[revPBE] TiTaC2 (P4/mmm): lowest optical phonon at the zone centre (negative if imaginary) = 233.9 cm⁻¹
[WC] NbTi2Al6 (C222): density of states within about 0.2 eV of the Fermi level = 1.069 states/eV per atom